compound	theory	remark	ΦBn [eV]	ΦBp [eV]
Cu3Al(100) (Pmmn) contact on AlGaAs2(100) (P-4m2) [zincblende (110)]	r2SCAN+rVV10 with HSE06 band edges	this method failed a lab check: a barrier's change between two metals on one substrate	0.851	0.899